Within rev-vdW-DF2 on r2SCAN+rVV10 geometries, a single N2 molecule on free-standing monolayer hexagonal BN with a four-ring, pyrene-like nanopore of 16 missing atoms, rimmed by 10 atoms each with one H (after relaxation the defect differs on its two sides, one called upper) (remark: r2SCAN+rVV10 missed its lab check on the few such cases measured) is found to have a physisorption adsorption energy at the upper-surface minimum, negative if favorable of -0.135 eV.